Computed values

Task: estimate the HSE06 (partly with r2SCAN force constants) + T-matrix and Boltzmann transport result for a H dopant on a N site in β-N₄Si₃ (2c (on the threefold axis) N site, charge +2, no free-carrier scattering, 1e20 defects/cm³, averaged over directions) (remark: the same calculation in r2SCAN missed its lab check on dopants that give free carriers; this method makes the pure crystal's conductivity far too high; rough, as a distortion around the defect is nearly unstable).
Answer: lattice thermal conductivity at 300 K with defect scattering from the mass difference only 191 W/(m·K)

Q: What does r2SCAN + T-matrix and Boltzmann transport give for a Be dopant on a Si site in 4H-CSi (4H polytype, hexagonal (h) Si site, charge -2, no free-carrier scattering, averaged over directions) (remark: this method missed its lab check on dopants that give free carriers; the defect's scattering is probably a little low; the change in the bonds probably reaches beyond the atoms calculated)?
A: The κ_lat(300 K) at a defect concentration of 1×10¹⁷ cm⁻³ is 429 W/(m·K), the κ_ph (T = 300 K, n_def = 1 × 10¹⁸ cm⁻³) is 427 W/(m·K), the κ_lat(300 K) at a defect concentration of 1×10¹⁹ cm⁻³ is 415 W/(m·K), the phonon thermal conductivity at 300 K and a defect density of 1 × 10²⁰ cm⁻³ is 339 W/(m·K) and the κ_L at 300 K with 1 × 10²¹ defects/cm³ is 182 W/(m·K).

Q: What does r2SCAN + T-matrix and Boltzmann transport give for a Ge dopant on a Ga site in GaN (charge +1, no free-carrier scattering, 1e20 defects/cm³) (remark: this method missed its lab check on dopants that give free carriers; the defect's scattering is probably a little low)?
A: The in-plane (⊥ c) lattice thermal conductivity at 300 K is 213 W/(m·K) and the lattice thermal conductivity along the c axis at 300 K is 211 W/(m·K).

Task: estimate the PBEsol (partly with r2SCAN force constants) + T-matrix and Boltzmann transport result for a C dopant on an Al site in AlN (charge +1, no free-carrier scattering, 1e20 defects/cm³, averaged over directions) (remark: the same calculation in r2SCAN missed its lab check on dopants that give free carriers).
Answer: lattice thermal conductivity at 300 K with defect scattering from the mass difference only 272 W/(m·K)

Task: estimate the r2SCAN + T-matrix and Boltzmann transport result for a Bi dopant on an Al site in alpha-Al₂O₃ (neutral, 1e20 defects/cm³, averaged over directions) (remark: this method missed its lab check; may not be converged in the phonon mesh).
Answer: lattice thermal conductivity at 300 K with a boundary scattering length of 20 nm 10.4 W/(m·K), lattice thermal conductivity at 300 K with a boundary scattering length of 100 nm 15.4 W/(m·K) and lattice thermal conductivity at 300 K with a boundary scattering length of 1000 nm 20.5 W/(m·K)

Q: What does HSE06 (partly with r2SCAN force constants) + T-matrix and Boltzmann transport give for a N dopant on a P site in zinc-blende AlP [F-43m, cubic] (neutral, 1e20 defects/cm³) (remark: the same calculation in r2SCAN missed its lab check)?
A: The lattice thermal conductivity at 300 K with defect scattering from the mass difference only is 92.5 W/(m·K) and the LTC at 300 K with the defect modelled solely by changes in interatomic force constants is 76.6 W/(m·K).

Task: estimate the HSE06 (partly with r2SCAN force constants) + T-matrix and Boltzmann transport result for a Te dopant on a P site in InP (charge +1, no free-carrier scattering, 1e20 defects/cm³) (remark: the same calculation in r2SCAN missed its lab check on dopants that give free carriers; the defect's scattering is probably a little low).
Answer: LTC at 300 K with the defect modelled solely by changes in interatomic force constants 40.3 W/(m·K)

Task: estimate the PBEsol (partly with r2SCAN force constants) + T-matrix and Boltzmann transport result for Bi on a lattice site in diamond (C) (charge +1, no free-carrier scattering, 1e20 defects/cm³) (remark: the same calculation in r2SCAN missed its lab check on dopants that give free carriers; from a small supercell, whose images affect the defect strongly).
Answer: lattice thermal conductivity at 300 K with defect scattering from the mass difference only 488 W/(m·K) and LTC at 300 K with the defect modelled solely by changes in interatomic force constants 866 W/(m·K)

Q: What does PBEsol (partly with r2SCAN force constants) + T-matrix and Boltzmann transport give for a Si dopant on an As site in AsGa (charge -1, no free-carrier scattering, 1e20 defects/cm³) (remark: the same calculation in r2SCAN missed its lab check on dopants that give free carriers)?
A: The lattice thermal conductivity at 300 K with defect scattering from the mass difference only is 32.8 W/(m·K).

Task: estimate the r2SCAN + T-matrix and Boltzmann transport result for F on O's site in rutile GeO2 [P42/mnm] (charge +1, no free-carrier scattering, 1e20 defects/cm³, averaged over directions) (remark: this method missed its lab check on dopants that give free carriers).
Answer: lattice thermal conductivity at 300 K with defect scattering from the mass difference only 53.4 W/(m·K)

Q: What does r2SCAN + T-matrix and Boltzmann transport give for a B dopant on an Al site in AlAs (neutral, 1e20 defects/cm³) (remark: this method missed its lab check)?
A: The lattice thermal conductivity at 300 K with defect scattering from the mass difference only is 90.1 W/(m·K) and the LTC at 300 K with the defect modelled solely by changes in interatomic force constants is 59.5 W/(m·K).

Q: What does HSE06 (partly with r2SCAN force constants) + T-matrix and Boltzmann transport give for a Li dopant on a Zn site in OZn (charge -1, no free-carrier scattering, 1e20 defects/cm³, averaged over directions) (remark: the same calculation in r2SCAN missed its lab check on dopants that give free carriers; the defect's scattering is probably a little low)?
A: The lattice thermal conductivity at 300 K with a boundary scattering length of 20 nm is 9.59 W/(m·K), the lattice thermal conductivity at 300 K with a boundary scattering length of 100 nm is 18.5 W/(m·K) and the lattice thermal conductivity at 300 K with a boundary scattering length of 1000 nm is 31.6 W/(m·K).

Q: What does PBEsol (partly with r2SCAN force constants) + T-matrix and Boltzmann transport give for Hf on Ge's site in zinc-blende GeSi [F-43m] (ordered model, neutral, Hf relaxed off the site) (remark: the same calculation in r2SCAN missed its lab check; from a small supercell, whose images affect the defect strongly; the real, disordered material conducts heat much less well)?
A: The κ_lat(300 K) at a defect concentration of 1×10¹⁷ cm⁻³ is 107 W/(m·K), the κ_ph (T = 300 K, n_def = 1 × 10¹⁸ cm⁻³) is 95.6 W/(m·K), the κ_lat(300 K) at a defect concentration of 1×10¹⁹ cm⁻³ is 65.9 W/(m·K) and the phonon thermal conductivity at 300 K and a defect density of 1 × 10²⁰ cm⁻³ is 29.8 W/(m·K).

Q: What does r2SCAN + T-matrix and Boltzmann transport give for a S dopant on an O site in wurtzite BeO [P6₃mc, hexagonal] (neutral, 1e20 defects/cm³, averaged over directions) (remark: this method missed its lab check)?
A: The lattice thermal conductivity at 300 K with defect scattering from the mass difference only is 251 W/(m·K) and the LTC at 300 K with the defect modelled solely by changes in interatomic force constants is 250 W/(m·K).

Task: estimate the HSE06 (partly with r2SCAN force constants) + T-matrix and Boltzmann transport result for O on Sb's site in AlSb [F-43m] (charge -1, O relaxed off the site, no free-carrier scattering, 1e20 defects/cm³) (remark: the same calculation in r2SCAN missed its lab check on dopants that give free carriers).
Answer: lattice thermal conductivity at 300 K with defect scattering from the mass difference only 34.3 W/(m·K)

Q: What does HSE06 (partly with r2SCAN force constants) + T-matrix and Boltzmann transport give for S on Si's site in diamond cubic Si [Fd-3m] (charge +1, 1 unpaired electron, no free-carrier scattering, 1e20 defects/cm³) (remark: the same calculation in r2SCAN missed its lab check on dopants that give free carriers; leaves out scattering by the defect's spin or reorientation; from a small supercell, whose images affect the defect strongly)?
A: The lattice thermal conductivity at 300 K with a boundary scattering length of 20 nm is 13.3 W/(m·K), the lattice thermal conductivity at 300 K with a boundary scattering length of 100 nm is 23.9 W/(m·K) and the lattice thermal conductivity at 300 K with a boundary scattering length of 1000 nm is 33.5 W/(m·K).

Task: estimate the PBEsol (partly with r2SCAN force constants) + T-matrix and Boltzmann transport result for a W dopant on a B site in zinc-blende BN (charge +1, 2 unpaired electrons, no free-carrier scattering, 1e20 defects/cm³) (remark: the same calculation in r2SCAN missed its lab check on dopants that give free carriers; the defect's scattering is probably a little low; leaves out scattering by the defect's spin or reorientation; from a small supercell, whose images affect the defect strongly).
Answer: lattice thermal conductivity at 300 K with a boundary scattering length of 20 nm 57.3 W/(m·K), lattice thermal conductivity at 300 K with a boundary scattering length of 100 nm 139 W/(m·K) and lattice thermal conductivity at 300 K with a boundary scattering length of 1000 nm 234 W/(m·K)

Q: What does r2SCAN + T-matrix and Boltzmann transport give for a Ta dopant on a Ga site in GaInO₄Zn [R3m, rhombohedral] (ordered model, charge +2, no free-carrier scattering, 1e20 defects/cm³, averaged over directions) (remark: this method missed its lab check on dopants that give free carriers; the defect's scattering is probably a little low; the real, disordered material conducts heat much less well)?
A: The LTC at 300 K with the defect modelled solely by changes in interatomic force constants is 22.4 W/(m·K).

Q: What does HSE06 (partly with r2SCAN force constants) + T-matrix and Boltzmann transport give for a Si dopant on a Ga site in GaP (charge +1, no free-carrier scattering, 1e20 defects/cm³) (remark: the same calculation in r2SCAN missed its lab check on dopants that give free carriers; the defect's scattering is probably a little low)?
A: The lattice thermal conductivity at 300 K with a boundary scattering length of 20 nm is 7.17 W/(m·K), the lattice thermal conductivity at 300 K with a boundary scattering length of 100 nm is 17.8 W/(m·K) and the lattice thermal conductivity at 300 K with a boundary scattering length of 1000 nm is 43.5 W/(m·K).

Task: estimate the PBEsol (partly with r2SCAN force constants) + T-matrix and Boltzmann transport result for As on O's site in α-Ga2O3 [R-3c] (charge -1, no free-carrier scattering, 1e20 defects/cm³, averaged over directions) (remark: the same calculation in r2SCAN missed its lab check on dopants that give free carriers; the defect's scattering is probably a little low).
Answer: LTC at 300 K with the defect modelled solely by changes in interatomic force constants 10.8 W/(m·K)

Task: estimate the HSE06 (partly with r2SCAN force constants) + T-matrix and Boltzmann transport result for a H interstitial in cubic AsB [F-43m, cubic] (neutral, 1 unpaired electron, 1e20 defects/cm³) (remark: the same calculation in r2SCAN missed its lab check; leaves out scattering by the defect's spin or reorientation; from a small supercell, whose images affect the defect strongly; rough, as an atom is too loosely held to be harmonic).
Answer: κ_L (300 K, massless defect, IFC perturbation only) 204 W/(m·K)

Task: estimate the PBEsol (partly with r2SCAN force constants) + T-matrix and Boltzmann transport result for a Be dopant on a B site in zinc-blende BP [F-43m, cubic] (charge -1, no free-carrier scattering, 1e20 defects/cm³) (remark: the same calculation in r2SCAN missed its lab check on dopants that give free carriers).
Answer: lattice thermal conductivity at 300 K with defect scattering from the mass difference only 494 W/(m·K) and LTC at 300 K with the defect modelled solely by changes in interatomic force constants 340 W/(m·K)